Task: estimate the r²SCAN result for ZnBe2O3 (Cc, no. 9).
Answer: crystal density 4.41 g/cc, energy above the lowest-energy combination of other phases 68 meV atom⁻¹ and energy of cohesion 5.40 eV atom⁻¹

Q: What does r²SCAN give for Ca2BiVO6 (Cmc21, no. 36)?
A: The net spin moment is 0.00 μ_B/atom.

Q: What does r²SCAN+rVV10 give for ScInF6 (P2/c, no. 13)?
A: The formation energy from the elements is -3.55 eV atom⁻¹.

Task: estimate the r²SCAN result for the lutetium nickel borocarbide (112) surface (I4/mmm, no. 139) (no spin).
Answer: electron work function 4.21 eV

Task: estimate the r²SCANh result for La3CuGaS7 (P63, no. 173).
Answer: volume per atom 22.8 A^3/atom

Task: estimate the r²SCAN result for U2Nb2O11 (C2/m, no. 12).
Answer: volume per atom 13.5 A^3/atom

Task: estimate the r²SCAN+rVV10 result for HgGaIO6 (P312, no. 149).
Answer: volume per atom 12.4 A^3/atom

Q: What does r²SCAN give for baddeleyite-type tantalum oxynitride?
A: The Debye velocity vD is 3.99 km s⁻¹, the highest acoustic velocity v_max over all propagation directions is 7.22 km s⁻¹, the lowest elastic wave velocity along any direction is 2.92 km s⁻¹, the longitudinal acoustic impedance of the polycrystalline aggregate is 72.6 MRayl and the minimum lattice thermal conductivity at 300 K (Cahill model) is 1.29 W/mK.

Task: estimate the r²SCAN+rVV10 result for UO3 (Pm-3m).
Answer: net spin moment 0.00 μ_B/atom

Task: estimate the DD-RSH-CAM with spin-orbit coupling result for Tl2MgCl4 (I4/mmm, no. 139).
Answer: computed Eg^dir − Eg (DD-RSH-CAM) 0.09 eV

Q: What does r²SCAN give for LaAlN2 (I-42d, no. 122)?
A: The net spin moment is 0.00 μ_B/atom.

Task: estimate the r²SCAN result for the (110) surface of ScMo3 (Pm-3n).
Answer: electron work function 3.88 eV

Q: What does VASP (HSE06 on PBE+U geometries) give for the C center in 10-nm-thick Ga21In15N36?
A: The defect level above the VBM is 0.7872 eV, the log₁₀ τ_SRH is -6.49 s and the log10(IQE) at J = 10 A cm⁻² is 1.84 %.

Q: What does r²SCAN give for Ba2ScRh3 (R-3m)?
A: The computed bandgap is 0.00 eV.

Task: estimate the r²SCAN result for the (010) surface of BaPt (Cmcm).
Answer: electron work function 2.02 eV

Task: estimate the r²SCAN result for Gd2Ni4GaP3 (P4mm, no. 99).
Answer: largest atom-resolved magnetic moment 7.08 μB, μ0M 0.01 T, absolute DOS spin polarization at EF 2 % and lowest energy among non-FM spin configurations, referenced to FM -8 meV per magnetic atom

Q: What does r²SCAN give for hexagonal cerium(III) oxide?
A: The crystal density is 6.92 g/cc, the energy above the lowest-energy combination of other phases is 25 meV atom⁻¹ and the energy of cohesion is 6.92 eV atom⁻¹.
In the lab, Ce2O3 (P-3m1) shows a density of 6.86 g/cm³ (trigonal).

Q: What does GGA-PBE give for the (110) surface of BaIr4B4 (P42/n)?
A: The γ_surf is 1.32 J m-2.

Task: estimate the r²SCAN result for Na3RhCl6 (P-31c).
Answer: computed Eg^dir 2.25 eV

Q: What does r²SCAN give for SmPd2Si2 (I4/mmm, no. 139) (remark: 4f moments left out)?
A: The net spin moment is 0.00 μ_B/atom.

Q: What does r²SCAN+rVV10 give for ThCoH4 (P21/m, no. 11)?
A: The largest atom-resolved magnetic moment is 0.83 μB, the μ0M is 0.00 T, the absolute DOS spin polarization at EF is 0.0 % and the lowest energy among non-FM spin configurations, referenced to FM is -37 meV per magnetic atom.

Q: What does r²SCAN give for LiRhF4 (P21/c)?
A: The average surface energy of the equilibrium crystal shape is 0.76 J m-2, the flatness of the Wulff construction is 1.23, the Wulff shape elongation is 1.15 and the formation energy at a particle size of 5 nm is -2.198 eV atom⁻¹.

Q: What does r²SCAN+rVV10 give for Sr2SiSe4 (Pnma, no. 62)?
A: The computed bandgap is 2.85 eV.

Q: What does r²SCAN+rVV10 give for RbSb4O6I (P6/mmm, no. 191)?
A: The crystal density is 4.90 g/cc, the energy above the lowest-energy combination of other phases is 42 meV atom⁻¹ and the energy of cohesion is 4.00 eV atom⁻¹.

Q: What does r²SCAN give for the (20-21) surface of 4H-Ag (P63/mmc)?
A: The γ_surf is 0.98 J m-2.
As measured, Ag (Fm-3m) has a mean surface energy of 1.14 J/m² (crystal-vapour).

Q: What does r²SCAN give for Ru: the Ru(0001) surface with 2 Cl and 1 Cu added, and 1 Ru removed, structure d6b7ed?
A: The E_rel (start = 0) is -0.28 eV.

Task: estimate the HSE result for threefold vacancy beside Zr and Al in polar HfO2 at Δμ(O) = −4.4 eV.
Answer: first-electron thermal trap depth below the CBM 1.99 eV, first-electron relaxation energy 1.16 eV and binding energy E_bind 1.25 eV

Q: What does r²SCAN give for K2Tl10U3O15 (Cm, no. 8)?
A: The formation energy from the elements is -1.93 eV atom⁻¹.

Q: What does r²SCAN give for Mg3Zr (Fm-3m, no. 225)?
A: The net spin moment is 0.00 μ_B/atom.

Q: What does HSE (32% exact exchange) give for tin in Al38Ga10N48?
A: The mixing energy with respect to the strain-free binaries is 7 meV per cation.

Q: What does r²SCAN give for TmScPt (I4/mmm, no. 139) (remark: 4f moments left out; the magnetic order is undecided)?
A: The net spin moment is 0.17 μ_B/atom.

Task: estimate the r²SCAN result for Si7P6S2 (P2/m, no. 10).
Answer: crystal density 2.06 g/cc, energy above the lowest-energy combination of other phases 13 meV atom⁻¹ and energy of cohesion 4.21 eV atom⁻¹